Simulation summary

Within HSE, a (001)-oriented InFe₄BaO₇ surface (P2₁, No. 4) (outermost layer O, subsurface Fe, O and Fe, from the bulk band edges) is found to have an E_vac − E_CBM of 3.69 eV.
The random-alloy phase of TiSi₁₋ₓBₓ (x = 0.5) (Pnma, No. 62) was studied in r²SCAN, where its formation enthalpy equals -0.75 eV per atom.